Computed values

We ran r²SCAN+rVV10 on a short-circuited capacitor of tetragonal P4mm PbZr0.5Ti0.5O3(001) with TiN(001) electrodes (16 cation planes thick, ending in (Zr,Ti)O2 below and PbO above, ordered alloy, rock-salt TiN strained to fit the film, abrupt single-domain model, polarized away from the top interface, planes counted from the interface that the polarization points away from) (remark: not checked against measurements; the electrode is strained by up to 5.5%) and found that its out-of-plane polar cation-anion offset in cation plane 1 is 0.56 Å, its out-of-plane polar cation-anion offset in cation plane 2 is 0.36 Å, its out-of-plane polar cation-anion offset in cation plane 3 is 0.48 Å, its out-of-plane polar cation-anion offset in cation plane 4 is 0.36 Å, its out-of-plane polar cation-anion offset in cation plane 5 is 0.47 Å and its out-of-plane polar cation-anion offset in cation plane 6 is 0.35 Å.
We ran ωB97M-V/SMD//B3LYP-D4 on the intermediate in the aqueous cleavage of the Ga-Sb bond of GaCl2(H2O)-SbH2 (a cluster model of GaSb) by acid hydrolysis with H3O⁺ (3 further explicit waters, etchant at 1 mol/L, hydrolysis; at this point: with the bond whole and no new group other than water on the metal) and found that its Ga-Sb Wiberg bond order (bond to the leaving group) is 0.57 and its intrinsic atomic orbital charge on the leaving Sb is 0.61 e.
We ran HSE06 on r²SCAN geometries on an H atom (neighbours In at 1.77 Å (which has 4 O), In at 2.30 Å (4 O); nearest O at 2.49 and 2.51 Å) at an O vacancy with one H 2.6 Å away (charge -1; as H on metal; the missing O was bonded to 2 In and 2 Zn; the metals nearest to the vacant site are Zn at 1.6 Å, In at 1.9 Å, In at 2.1 Å, Zn at 2.5 Å and Zn at 3.5 Å) in amorphous In-Ga-Zn oxide (In:Ga:Zn = 2:1:1) (remark: such values missed their lab check, which had only other elements; a learned potential made the glass; metals trap two of the electrons, and in HSE06 such forms are almost never as stable as charge +1) and found that its quadrupole coupling C_Q of ²H is 0.064 MHz and its field-gradient asymmetry η is 0.06.
We ran DFT-r2SCAN on Zn→Ni substitution (Zn in place of Ni) at the Σ3 (111)[1-10] symmetric tilt GB in CsCl-structure NiAl (Ni substitutional site, 2.6 Å off the boundary plane, 1 solute/0.57 nm²) (remark: not checked against measurements) and found that its segregation energy from a substitutional site in bulk NiAl (negative if bound) is -0.16 eV.
We ran DFT-r2SCAN on an O atom (bonded to 1 In, 1 Ga and 1 Zn at 1.81 to 2.07 Å) in amorphous 1:3:6 indium-gallium-zinc oxide (melt-quench model no. 7, without defects) (remark: such values missed their lab check; a learned potential made the glass) and found that its quadrupole coupling C_Q of ¹⁷O is 5.49 MHz and its field-gradient asymmetry η is 0.27.
When an O–P defect pair (O_i–P_Si) in β-trisilicon tetranitride (charge 0, Cs symmetry, local vibrational mode: the 2nd highest of 3, mostly of atoms other than the defect's P and O, in a phonon gap) is calculated with DFT-r2SCAN, the share of the mode's kinetic energy (on an N 1.69 Å from the defect's P, the higher in share of 2 such) is 0.24, the share of the mode's kinetic energy (on an N 1.69 Å from the defect's P, the lower in share of 2 such) is 0.19, the share of the mode's kinetic energy (on a nearby N) is 0.11, the share of the mode's kinetic energy (on the defect's P) is 0.07 and the share of the mode's kinetic energy (on an N 1.66 Å from the defect's P) is 0.02.
When the reactant complex of the gas-phase ligand exchange MoHCp(CO)3 + AlCl3 → MoCpCl(CO)3 + AlHCl2 (in the singlet electronic state) is calculated with PW6B95-D3(BJ)//ωB97X-D3(BJ) (remark: not checked against measurements), the enthalpy at 298 K relative to the separated reactants is -76.2 kJ/mol.
We ran PBEsol ΔSCF on r²SCAN+rVV10 geometries on a C atom (bonded to 3 H and N; one of 3 alike) of intact adsorbed NMe3 on clean Co(0001) (surface coverage 1.19 nm⁻²) (remark: not checked against measurements) and found that its core-level C 1s binding-energy shift (relative to C bonded to 3 H and N in gaseous NMe3, after adding the adsorbate-free surface's work function) is -0.68 eV.
When C diffusion along the coincidence interface of Mo(110) with bcc Ta(110) (CSL-type match of 9:8 surface cells, in-plane rotation 19.5°, Ta strain 1.1% and 1.1%) is calculated with RPBE (remark: the same calculation in r2SCAN missed its lab check; an idealized interface; metastable, as the host can rebuild around the defect; the defect probably lies lower away from the interface; an atom of the conductor has entered the other material), the energy of the interstitial C above the most stable state of C there is 0.00 eV.
We ran PBE0-D3(BJ)//ωB97X-D3(BJ) on the reactant complex (RC) for TaBr5 + CH3CH(CH3)OH → Ta(CH3CH(CH3)O)Br4 + HBr (protolysis, gas phase) (in the singlet electronic state) (remark: not checked against measurements) and found that its enthalpy at 298 K relative to the separated reactants is -89.2 kJ/mol.
When the reaction Si3H8* → SiH3SiH2SiH2* + H* on Si-terminated PtSi(011) (axes b < a < c) precovered with 5.1 F per nm² (1.58 nm² cell) is calculated with RPBE//rev-vdW-DF2, the reverse activation barrier from the separately adsorbed products is 0.50 eV.
When Ti(CH3)Cp2 adsorbed on Si/Ti-terminated C54-TiSi2(131) (axes a < b < c) is calculated with rev-vdW-DF2 (remark: an adsorbate's ring lies on the surface, and has nearly left its metal), the net Bader charge on the adsorbate is -0.18 e, the work function change on adsorption (one adsorbate per 1.84 nm²) is -0.53 eV and the highest harmonic wavenumber of the adsorbate is 3154 cm-1.
When an In atom (bonded to 7 O at 2.20 to 2.52 Å) in amorphous 5:1:6 indium-gallium-zinc oxide (melt-quench model no. 7, without defects) is calculated with DFT-r2SCAN (remark: such values missed their lab check, which had only other elements; a learned potential made the glass), the quadrupole coupling C_Q of ¹¹⁵In is 135 MHz and the field-gradient asymmetry η is 0.82.
We ran DD-PBE0 on HSE06 geometries on a N–Al defect pair (N_O–Al_In) in c-diindium trioxide (charge +2, spin 1/2, on the In site with 6 O at a mean 2.19 Å, about C1 symmetry, nucleus: In with 5 O at 2.16 to 2.19 Å and 1 N at 2.53 Å, 2.53 Å from the atom with the most spin) (remark: the isotropic part lacks core polarization) and found that its isotropic ¹¹⁵In hyperfine coupling a is -73.3 MHz and its axial ¹¹⁵In hyperfine coupling b (A∥ = a + 2b) is -1.90 MHz.
We ran rev-vdW-DF2 on the reaction Rh(MeCp)(chd)* → Rh(MeCp)* + chd* on Rh(211) precovered with 7.9 NH per nm² (1.78 nm² cell, chd: 1,3-cyclohexadiene) (remark: this method missed its lab check on clean surfaces' barriers; DFT didn't follow the whole path) and found that its activation barrier from the adsorbed reactant is 1.73 eV and its energy of the transition state relative to the gas-phase reactant is 0.72 eV.
We ran r²SCAN+rVV10 on the etch step (*Si)2SiBr2 → the surface without it + SiBr2(g) (SiBr2 leaving; once the site has reacted with 1 HBr) on Si(100)(2×1) with two H atoms per dimer (one on each Si) (supercell cross-section 1.18 nm²) (remark: its k-points omit Γ, so the gap may be too wide) and found that its highest occupied level of the slab (before the step, relative to vacuum) is -5.41 eV, its lowest unoccupied level of the slab (before the step, relative to vacuum) is -3.68 eV, its highest occupied level of the slab (after the step, with any gaseous product gone, relative to vacuum) is -5.36 eV and its lowest unoccupied level of the slab (after the step, with any gaseous product gone, relative to vacuum) is -4.35 eV.
When a W–Al defect pair (W_Hf–Al_Zr) in ordered Hf0.5Zr0.5O2 [Pc] (polar orthorhombic phase, Hf and Zr in alternate (001) planes, charge 0, spin 1/2, about C1 symmetry, nucleus: Hf with 7 O at 2.03 to 2.35 Å, 3.51 Å from the atom with the most spin) is calculated with DD-PBE0 on HSE06 geometries (remark: hardly checked against measurements for such a metal; the isotropic part lacks core polarization), the isotropic ¹⁷⁷Hf hyperfine coupling a is 17.5 MHz and the axial ¹⁷⁷Hf hyperfine coupling b (A∥ = a + 2b) is 0.80 MHz.
When a Cr dopant on an Al site in Al7BN8 [Cm] (ordered alloy, 4b site with 4 N nearest neighbors at an average distance of 1.90 Å, chemical potentials set to those of the pure elements) is calculated with DFT-HSE06 (remark: a hybrid suits this metal reservoir poorly; not checked against measurements), the formation energy with Fermi level at valence band top (charge -1) is 6.09 eV and the formation energy with Fermi level at valence band top (charge -2) is 10.57 eV.
When the reaction Ni(dmap)2* → Ni(dmap)* + dmap* on Ni/Si-terminated NiSi(111) precovered with 3.9 CH3 per nm² (1.54 nm² cell, dmap: 1-dimethylamino-2-propoxide) is calculated with rev-vdW-DF2 (remark: this method missed its lab check on clean surfaces' barriers; the barrier may be far too high, as the path may not begin at the reactant's lowest pose; the saddle has no imaginary mode on a rigid slab; the layer rearranges into a higher form than its reference, and a lower one may exist; DFT didn't follow the whole path), the energy of the transition state relative to the gas-phase reactant is -0.49 eV.
When a C atom (in a molecule with no bond to the surface; bonded to 3 H and Si; one of 2 alike) of intact adsorbed SiMe2(NMe2)2 on α-Al2O3 (0001) (hydroxylated, bridging OH: 15.3 nm⁻²) (surface coverage 0.73 nm⁻²) is calculated with r²SCAN on r²SCAN+rVV10 geometries, the Bader charge of C (ground state) is -0.78 e, the Bader charge of C (with the core hole, counting its charge) is -1.44 e, the adsorbate's gain of Bader electrons with the core hole (which overstates the charge transfer) is 0.07 and the range of the initial-state C 1s shifts over the like atoms (highest less lowest) is 0.11 eV.
When a Ta–Ba defect pair (Ta_Hf–Ba_Hf) in m-hafnium(IV) oxide (charge -2, spin 1/2, about C1 symmetry, nucleus: O with 1 Ta at 2.06 Å and 2 Hf at 2.08 to 2.14 Å, 2.06 Å from the atom with the most spin) is calculated with DFT-HSE06, the principal ¹⁷O hyperfine value (smallest in size) is -3.31 MHz, the principal ¹⁷O hyperfine value (middle in size) is 6.27 MHz, the principal ¹⁷O hyperfine value (largest in size) is 8.15 MHz and the core-polarization part of the isotropic ¹⁷O hyperfine coupling is 0.98 MHz.
When a C atom (in C4H10N; bonded to 3 H and C; one of 2 alike) of reacted SiH2(NEt2)2 (split into C4H12NSi (on O) and C4H10N (on Si)) on dried amorphous SiO2, with strained, exposed Si and 1.4 free OH per nm² (coverage 0.69 per nm²) is calculated with r²SCAN ΔSCF on r²SCAN+rVV10 geometries (remark: not checked against measurements; one small patch, and a learned potential made the glass; the surface is metastable, as it has a lower form; other products may be lower), the core-level C 1s binding-energy shift (relative to C bonded to 3 H and C in gaseous SiH2(NEt2)2) is 0.02 eV.
When a Mn dopant on an Al site in wurtzite aluminium nitride (charge +1, spin 3/2, about Cs symmetry, nucleus: Al with 4 N at 1.87 to 1.93 Å, 3.15 Å from the atom with the most spin, mean of 2 alike) is calculated with DFT-HSE06 (remark: the isotropic part lacks core polarization), the principal ²⁷Al hyperfine value (smallest in size) is 7.89 MHz, the principal ²⁷Al hyperfine value (middle in size) is 8.13 MHz and the principal ²⁷Al hyperfine value (largest in size) is 10.8 MHz.
We ran ωB97M-V/SMD//B3LYP-D4 with 12 explicit outer waters on aqueous [Zn(CH2N5)(OH)(H2O)3] (trigonal bipyramidal, singlet, ligand bound by 1 ring N; ligand, in any protonation state: 5-aminotetrazolate) and found that its total intrinsic atomic orbital charge on the outer waters is -0.05 e.
When an O atom (neighbours Ga at 1.83 Å (which has 4 O), Zn at 2.06 Å (4 O), In at 2.07 Å (5 O); 3.84 Å from the defect) at an O vacancy holding one H (charge -1; as H on metal; the missing O was bonded to 3 In; nearest metals In at 1.9 Å, In at 2.2 Å, In at 2.2 Å, Zn at 3.5 Å and Zn at 3.5 Å) in amorphous 3:1:2 indium-gallium-zinc oxide is calculated with DFT-r2SCAN (remark: not checked against measurements; a learned potential made the glass; it may ionize in a larger cell; metals trap two of the electrons, and in HSE06 such forms are almost never as stable as charge +1; includes a lasting rearrangement of the glass; without the cell's charged background, about 0.2 eV higher per unit of positive charge; with the core hole its sign may differ), the initial-state O 1s binding-energy shift (relative to its element's mean in the defect-free film) is -0.04 eV and the initial-state O 1s binding-energy shift (relative to the same atom without the defect) is -0.24 eV.
When the reaction H(g) + SiH2Cl* → SiH2* + HCl(g) (abstraction by a radical) at a surface C atom on diamond (110) face with all other surface sites capped by H atoms (C-H at a neighbouring site, 1.07 nm² periodic surface cell) is calculated with HSE06-D3(BJ)//r²SCAN+rVV10 (remark: r2SCAN+rVV10 missed its lab check on barriers), the activation barrier (from the adsorbed state) is 0.45 eV, the transition-state energy (relative to the separated reactants) is 0.42 eV, the reverse barrier (from the adsorbed products) is 0.59 eV and the overall barrier (largest rise from any state to a later one, desorption included) is 0.45 eV.
We ran DFT-r2SCAN on an In atom (bonded to 6 O at 2.01 to 2.40 Å) in amorphous 10:1:1 indium-gallium-zinc oxide (melt-quench model no. 7, without defects) (remark: such values missed their lab check, which had only other elements; a learned potential made the glass) and found that its quadrupole coupling C_Q of ¹¹⁵In is 255 MHz and its field-gradient asymmetry η is 0.84.
When C2H5 adsorbed on Al-terminated Al3Ta(110) precovered with 4.3 C2H5 per nm² (cell cross-section 1.4 nm^2) is calculated with rev-vdW-DF2, the shortest bond from adsorbate C to surface Al is 2.05 Å, the longest C-H bond length within the adsorbate is 1.11 Å and the C-C bond length within the adsorbate is 1.53 Å.
When a Sr dopant on an Y site in bixbyite yttrium sesquioxide (at the 8a Wyckoff position with 6 O nearest neighbours, average distance 2.28 Å) is calculated with DD-RSH-CAM, the displacement of the Sr atom from the lattice site (charge +1) is 0.06 Å.
We ran DFT-HSE06 on a Hf atom (bonded to 6 O at 1.99 to 2.31 Å; 5.5 Å from the defect's centre; 1.4 Å into the orthorhombic Hf0.5Zr0.5O2 from the interface) at an O vacancy with added 2 H (charge +4; 0.4 Å into the amorphous SiO2 from the interface) in a stack of (100)-oriented orthorhombic Hf0.5Zr0.5O2 on amorphous SiO2 (remark: one small model of the interface; the alloy is an ordered stand-in; the passivant doesn't stay bonded at the defect) and found that its intrinsic-atomic-orbital (IAO) charge of Hf (ground state) is 1.59 e.
When the reaction Co(iPr-dad)2* → Co(CH3CH(CH3)NCHCNCH(CH3)CH3)(iPr-dad)* + H* on Si-terminated CoSi2(111) precovered with 16.1 Si per nm² (1.49 nm² cell, iPr-dad: 1,4-diisopropyl-1,4-diazabutadiene) is calculated with harmonic transition-state theory on r²SCAN+rVV10//rev-vdW-DF2 (remark: the same calculation in rev-vdW-DF2 missed its lab check on clean surfaces' barriers; the barrier may be too high, as the path starts above the reactants' lowest state; may be too fast, as any rise to the separated fragments isn't counted), the log10 of the forward rate constant in s⁻¹ (200 °C) is 0.4, the log10 of the forward rate constant in s⁻¹ (300 °C) is 2.5, the log10 of the forward rate constant in s⁻¹ (400 °C) is 4.0 and the log10 of the reaction probability per collision from the gas (300 °C) is -4.1.
When a Pb dopant on a Mo site in 3R-moly disulfide (using elemental reference phases for the atomic chemical potentials) is calculated with r²SCAN+rVV10 with HSE06 band edges (remark: not checked against measurements), the formation energy with Fermi level in mid gap is 6.55 eV and the most stable charge with Fermi level in mid gap is -1 e.